DFT results

4H-SiC (space group P6₃mc) with 1.56% of the Si atoms replaced by Ga (7.6×10²⁰ cm⁻³), periodic supercell, dopant charge state q = 0, h site next to 4 C, undoped r2SCAN cell parameters, site point group 3m, SOC not included by HSE06 on r2SCAN geometries (remark: not checked against measurements) -> computed undoped band-gap energy E<sub>g0</sub> 3.136 eV
Pca2_1 HfO<sub>2</sub> (011) slab in vacuum (8 cation layers), polar axis along c, under -1.5% biaxial strain, 1 OH⁻ adsorbed on the positive surface and 1 H⁺ on the negative surface per 36 Å² cell by r2SCAN on r2SCAN+rVV10 geometries (remark: not checked against measurements) -> surface energy σ (mean of both faces, relative to the equally strained crystal and free H2O at 0 K) 1.2 J/m^2, energy relative to the bulk monoclinic (P21/c) phase without strain and free H2O at 0 K 430.4 meV per cation, parent-crystal energy at the film's strain, referenced to the bulk monoclinic P21/c phase at zero strain 87.2 meV per cation
HCO adsorbed on Si-terminated TaSi2(10-12) by rev-vdW-DF2 (remark: this method missed its lab check) -> ΔE<sub>form</sub> with CH<sub>4</sub>, H<sub>2</sub>O and H<sub>2</sub> gases as the energy reference 1.11 eV
a-InGaZnO (In:Ga:Zn = 2:1:2), O atom (bonded to 2 In and 1 Zn; 3.93 Å from the defect) at an O vacancy (charge 0; the missing O was bonded to 2 In and 2 Zn; nearest metals In at 2.0 Å, In at 2.2 Å, Zn at 2.6 Å, Zn at 3.1 Å and In at 3.7 Å) by r2SCAN (remark: such values missed their lab check; a learned potential made the glass; it may ionize in a larger cell; the sign means little, as η is near 1) -> ¹⁷O quadrupole coupling C_Q (eQV_zz/h) 3.15 MHz, quadrupole asymmetry parameter η 1
amorphous InGaZnO4 of low density (4.75 g/cm³), O atom (bonded to 1 In, 1 Ga and 1 Zn; 3.89 Å from the defect) at an O vacancy holding two H (charge 0; as two H on metals; the missing O was bonded to 1 In and 3 Zn; nearest metals Zn at 1.9 Å, In at 2.0 Å, Zn at 2.1 Å, Zn at 2.9 Å and Zn at 3.1 Å) by r2SCAN (remark: not checked against measurements; a learned potential made the glass; with the core hole its sign may differ) -> ΔE<sub>B</sub>(O 1s, initial state) with respect to the pristine-film O average 0.09 eV, initial-state oxygen 1s core-electron binding energy minus that of the same atom without the defect -0.38 eV
Si(100) slab with H surface coverage of 10.2 atoms per square nanometre, built from the bare p(2×2) surface with buckled dimers, removal of one surface atom as SiH2(g), in-plane supercell area: 1.18 nm2 by rev-vdW-DF2//r2SCAN+rVV10 (remark: not checked against measurements; a rebuilt layer, which a real surface needn't reach; an upper bound) -> energy of removal at the most favourable site found, using surface ligands where any are needed 4.35 eV
Cu<sub>2</sub>O(100) with 5.6 bridging OH/nm² (model of native copper oxide), HfCl4 adsorbed, 1.43 nm² surface unit cell, gas-phase pressure of 10 Pa by transition-state theory on HSE06-D3(BJ)//r2SCAN+rVV10 (remark: not checked against measurements) -> log10 of the equilibrium fractional coverage by the intact molecule at 250 °C, ignoring reactions 0.0
SiBr<sub>2</sub>I* → SiBr<sub>2</sub>* + I* on the Si-terminated tetragonal WSi<sub>2</sub>(112) surface by r2SCAN+rVV10//rev-vdW-DF2 (remark: not checked against measurements) -> reaction energy for separately adsorbed reactants and products -0.60 eV
the reaction SiIN(C(CH3)(NCH(CH3)2))(CH(CH3)2)* → SiN(C(CH3)(NCH(CH3)2))(CH(CH3)2)* + I* on Si-terminated NiSi2(111) by rev-vdW-DF2 -> d<sub>TS</sub>(Si-I), breaking bond 2.79 Å, magnitude of the TS imaginary frequency with the slab atoms held fixed 29 cm-1, net QTAIM charge on the adsorbate in the transition state -0.40 e, ZPE(TS) − ZPE(reactant state) -0.02 eV
amorphous In-Ga-Zn oxide (In:Ga:Zn = 5:1:6), nearest metal to an H on metal at an O vacancy holding one H (charge +1) by HSE06 ΔSCF on r2SCAN geometries (remark: not checked against measurements; a learned potential made the glass; without the cell's charged background, about 0.2 eV higher per unit of positive charge) -> Ga 2p ⟨ΔE<sub>b</sub>⟩ over 4 Ga sites (zero at the mean Ga binding energy of the film without defects) 0.36 eV, Ga 2p CLS (min. of 4 Ga sites, site BE minus average Ga BE in the defect-free film) 0.16 eV, Ga 2p binding energy minus its mean over Ga atoms in the defect-free film, highest of 4 sites where the atom in question is Ga 0.54 eV, In 3d ⟨ΔE<sub>b</sub>⟩ over 4 In sites (zero at the mean In binding energy of the film without defects) 0.21 eV, In 3d CLS (min. of 4 In sites, site BE minus average In BE in the defect-free film) 0.11 eV, In 3d binding energy minus its mean over In atoms in the defect-free film, highest of 4 sites where the atom in question is In 0.34 eV
α-cristobalite SiO<sub>2</sub>(101), θ(F) = 4.9 nm⁻², etch step (*O)2SiF2 + H(g) → (*O)SiHF2 + *O• (H• breaking the Si-O back bond, from the Si side; once the site has reacted with 1 HF), in-plane supercell area: 1.63 nm2 by HSE06-D3(BJ)//r2SCAN+rVV10 (remark: not checked against measurements) -> energy of adsorption before the reaction step (negative if bound) -0.04 eV, product energy relative to the isolated reactants, at the most favourable site found 1.74 eV
a shorted capacitor of wurtzite Al0.67Sc0.33N (0001) between Mo(110) electrodes, 8 cation planes thick, ordered alloy with zigzag chains of the rarer cation, bcc Mo strained to fit the film, abrupt single-domain model, with 2/3 N added for each outermost cation at its top interface, at the bottom electrode by PBEsol on r2SCAN+rVV10 geometries (remark: the same calculation in r2SCAN+rVV10 missed its lab check; an electrode reconstructed; includes any change in the interface's bonding) -> switching-induced shift of the electron injection barrier (P away from minus toward the electrode) -0.27 eV